Simulation summary

Calculations on the LaBiO$_{4}$(0 0 1) surface (C2/c, #15) (8.3 Å thick film) with r2SCAN yield a VBM depth below vacuum of 5.9 eV. Calculations on Al replacing Pt (AlPt) (site 1 of 2) in RuRh$_{7}$Pt$_{4}$ (P-3m1, #164) (Al doping level: 25%) with rMS-RPBEl yield a DOS within ~0.4 eV of E$_{F}$ of 1.174 states/eV per atom.